Calculated properties

In the lab, AlAsO4 (P3121) shows a formation enthalpy of -1431.1 kJ/mol (298.15 K). Within r2SCAN+rVV10, tetragonal AlAsO4 (aluminum orthoarsenate) [I4_1md] is found to have an E_f of -2.23 eV/atom.
cubic FeMg3O4 [Pm-3m] was studied in r2SCAN, where its mass density equals 4.21 g cm⁻³, its energy relative to competing phases equals 73 meV atom⁻¹ and its cohesion energy equals 5.16 eV/atom.
Within r2SCAN+rVV10, Pt3GeBi5 [P31m] is found to have a V/N of 24.7 Å3/atom.
monoclinic TaBiNa2O6 [P2_1/c] was studied in G0W0@r2SCAN, where its calculated E_g (G0W0) equals 3.06 eV.